Simulation summary

ωB97M-V//ωB97X-D3(BJ) gives gaseous CH2NO2 (remark: not checked against measurements) an EA (adiabatic) of 2.48 eV.
ωB97X-D3(BJ) predicts that gaseous YCl3(NHMe2)⁻ (doublet, anion of: trichloro(dimethylamine)yttrium) has a largest Cl–Y–N bond angle of 174 °.
DFT (r2SCAN) gives W-doped β-Ga2O3 (C2/m, 8.33% of Ga sites substituted, 3.2×10²¹ cm⁻³) (ordered array of neutral impurities, 6 nearest-neighbor O, pure host's r2SCAN lattice, local symmetry Cs, spin-orbit coupling neglected) (remark: not checked against measurements; dopant states pin the Fermi level, so the carrier count is an estimate) a theoretical mean in-gap impurity-band position ⟨EIB⟩ − E_VBM (majority spin) of 3.03 eV, a theoretical E_min − E_VBM for the majority-spin impurity band in the gap of 2.82 eV, a theoretical majority-spin in-gap impurity band maximum above the valence band edge of 3.15 eV, an occupancy of the majority-spin in-gap impurity band of 100 %, an in-gap IB weight on W (majority spin, ↑) of 80 % and a proportion of the impurity-induced majority-spin gap states on the tungsten atom's nearest neighbours of 10 %.
DLPNO-CCSD(T)/CBS//B3LYP-D4 plus ωB97M-V/SMD solvation with no outer waters and a literature proton hydration energy predicts that the aqueous equilibrium [Zn(NH3)(H2O)5]²⁺ ⇌ [Zn(NH3)(OH)(H2O)3]⁺ + H2O + H⁺ (remark: the same calculation in ωB97M-V/SMD missed its lab check; the method's mean absolute error on like measurements is 4.4 log units) has a −log₁₀ Ka (T = 25 °C) of 6.7.
HSE06 on r2SCAN geometries predicts that an O atom (bonded to 1 Ga and 2 Zn; to 1 In, 1 Ga and 1 Zn without the defect; 3.63 Å from the defect) at interstitial H (charge -1; as a hydroxyl; nearest metals Zn at 2.5 Å, Ga at 2.8 Å, In at 2.9 Å, Zn at 3.0 Å and Ga at 3.1 Å) in InGaZnO4 quenched into the amorphous state at 270 K ps⁻¹ (remark: such values missed their lab check; a learned potential made the glass; metals trap two of the electrons, and in HSE06 such forms are almost never as stable as charge +1; includes a lasting rearrangement of the glass; the sign means little, as η is near 1) has a C_Q(¹⁷O) of -5.03 MHz.
DFT-LDA gives perovskite SrTiO3 ((111) film clamped to the lattice of SrNbO3, space group Cc, pseudocubic axes a ≤ b ≤ c, single domain at 0 K and fixed strain) (remark: the same calculation in r2SCAN+rVV10 missed its lab check; the cell is polar, so this may be a frozen ferroelectric's response; omits the quantum motion that keeps real SrTiO3 non-polar) a ⟨εs⟩ of 148, a static out-of-plane permittivity of 89.5, a total (electronic + ionic) dielectric constant along a of 87.8, a static relative permittivity along the b axis of 167 and a total (ionic + electronic) dielectric constant in the c direction of 190.
ωB97M-V//r2SCAN+rVV10 gives adsorbed NH on alpha-quartz SiO2(0001), 9.7 geminal SiOH/nm² (adsorbed without dissociation, 0.70/nm²) (remark: the same calculation in r2SCAN+rVV10 missed its lab check; at best metastable, as a reacted form is lower in r2SCAN+rVV10) an Ead (negative values indicate attraction to the surface) of -0.32 eV.
r2SCAN+rVV10//rev-vdW-DF2 predicts that decomposition of adsorbed Al(CH2CHCH2)(CH3) to adsorbed Al(CH2CHCH2) and adsorbed CH3 on Al/Rh-terminated RhAl(110) (remark: the same calculation in rev-vdW-DF2 missed its lab check) has a forward barrier Ea,fwd, referenced to the adsorbed reactant of 1.05 eV.
DFT (r2SCAN) gives N_O in amorphous In-Ga-Zn-O (In:Ga:Zn = 2:3:1) (remark: a learned potential made the glass; not checked against measurements, and a related check on crystals missed; the sites that gave a value needn't be typical) a site-to-site standard deviation of the oxygen vacancy filling energy (from ½N2, charge 0 → -1, EF at the conduction band minimum) of 0.61 eV and a site-to-site standard deviation of the oxygen vacancy filling energy (from ½N2, charge +2 → -1, EF at the conduction band minimum) of 0.87 eV.
RPBE gives missing O atom near the interface of amorphous HfO2 with amorphous In3GaZn2O8 (1.4 Å into the amorphous HfO2 from interface 2, total charge 0, reaction: the O vacancy + H2 → 2 H on its cations) (remark: one path at one site in one model; the H2 is bound to the site; the start is hardly a minimum; not checked against measurements) an initial-state energy relative to the isolated neutral site and gas-phase H2 of 1.49 eV.
rev-vdW-DF2 predicts that an ordered monolayer of the phosphonic acid C12H27O3P (R-PO(OH)2 → RPO3* + H2, R = dodecyl) on pristine (0001) facet of Co (areal density 3.17 nm⁻², 1-molecule supercell) (remark: this kind of calculation missed its lab check; such changes were mostly too negative) has a ΔΦ of -1.06 eV.
transition-state theory on HSE06-D3(BJ)//r2SCAN+rVV10 gives the reaction [C6H6N]* + MoCl5 → Cl* + [C6H6N]MoCl4 at a full inhibitor layer of aniline (bound by aniline + OH* → C6H6N* + H2O; 4.2 per nm²), less one molecule per cell, on Cu2O(100) with 5.6 bridging OH per nm² (a model of copper's native oxide) (1.43 nm² cell, gas at 10 Pa) (remark: not checked against measurements; a structure isn't fully relaxed; from a constrained structure, not a true saddle; its electronic state is in doubt; the adsorbed precursor is ionized, so this holds only at about one per cell; with estimated vibrations) a log10 of the site-normalised net rate (s⁻¹) at 250 °C, parallel reactions not considered of -5.9, a log10 of the site-normalised net rate (s⁻¹) at 400 °C, parallel reactions not considered of -1.9 and a log10 of the site-normalised net rate (s⁻¹) at 550 °C, parallel reactions not considered of -0.5.
RPBE-D3//r2SCAN+rVV10 gives AlMe3-adsorbed Si(111) slab with one F atom on each top Si atom (adsorbed without dissociation, 0.87/nm²) (remark: not checked against measurements; an idealized termination) an adsorption energy with respect to half a free trimethylaluminium dimer of 0.12 eV.
LAK on r2SCAN geometries predicts that an In atom (neighbours O at 2.09, 2.10, 2.17, 2.22, 2.23 and 2.62 Å; nearest metal Zn at 2.97 Å; 5.44 Å from the defect) at an O vacancy (charge +1; the missing O was bonded to 2 In and 2 Zn; nearest metals In at 1.8 Å, Zn at 2.3 Å, Zn at 2.6 Å, In at 2.6 Å and Zn at 3.3 Å) in amorphous In-Zn oxide (In:Zn = 2:1) (remark: a learned potential made the glass; it may ionize in a larger cell; this form is never the stable one in HSE06) has a s-like net spin within the atom's PAW radius of 0.002 electrons, a p-orbital spin population in the atom's PAW sphere of 0.001 electrons and a local d spin magnetization in the PAW sphere of 0.000 electrons.
DFT (r2SCAN) predicts that a Zn atom (neighbours O at 1.88, 1.92 and 2.03 Å; H at 1.72 Å; nearest metal Zn at 2.69 Å; 1.72 Å from the defect) at an O vacancy holding two H (charge +1; as two H on metals; the missing O was bonded to 4 Zn; nearest metals Zn at 1.8 Å, Zn at 2.1 Å, Zn at 2.5 Å, Zn at 2.8 Å and Ga at 3.4 Å) in amorphous mixed oxide of indium, gallium and zinc in the atomic proportions 1:3:6 (remark: a learned potential made the glass; the structure isn't a minimum in HSE06; this form is never the stable one in HSE06) has a s-like net spin within the atom's PAW radius of -0.005 electrons, a p-orbital spin population in the atom's PAW sphere of 0.005 electrons and a local d spin magnetization in the PAW sphere of 0.031 electrons.
ωB97X-D3(BJ) gives the gas-phase ligand exchange Ir(acac)(CO)2 + AlCl3 → IrCl(CO)2 + Al(acac)Cl2 (acac: acetylacetonate) a molar entropy of the transition structure for elementary step 2 of 2 on the singlet PES relative to the separated reactants (298 K, 1 bar) of -184.5 J/(mol K) and a ZPE contribution to ΔH‡ referenced to infinitely separated reactants (singlet channel, step 2 of 2) of 3.2 kJ mol⁻¹.